We ran r2SCAN shifted to the HSE06 gap on trigonal TaRuSrO6 (P312) and found that its photon energy hν at the 1 per micron onset of direct absorption is 2.97 eV, its calculated optical absorption onset relative to Eg is 0.11 eV, its photon energy hν at the 10 per micron onset of direct absorption is 3.18 eV, its α at 589 nm (direct transitions only) is 0.00 per μm and its ideal solar cell efficiency for a 0.5 μm thick absorber with direct absorption only is 4.5 %.

We ran r2SCAN shifted to the HSE06 gap on Sr2LaF7 (P3m1) and found that its photon energy hν at the 1 per micron onset of direct absorption is 8.59 eV, its calculated optical absorption onset relative to Eg is 0.00 eV, its photon energy hν at the 10 per micron onset of direct absorption is 8.96 eV, its α at 589 nm (direct transitions only) is 0.00 per μm and its ideal solar cell efficiency for a 0.5 μm thick absorber with direct absorption only is 0.0 %.